Calculated properties

[HSE06-D3(BJ)] α-cristobalite SiO2(101) with 4.9 single silanols per nm², band of the bend of OH bonded to Hf and Si (mixed with the Si-O stretch of O bonded to Hf and Si; 2 modes per cell) at the reacting site after the step O-HfBr3* + NH3 → O-HfBr2(NH2)* + HBr (earlier: HfBr4 binds at O-H and loses Br as HBr), 1.6 nm² cell (remark: not checked against measurements; the product may have lower forms): IR intensity per cell from the dynamic dipole normal to the surface = 560 km/mol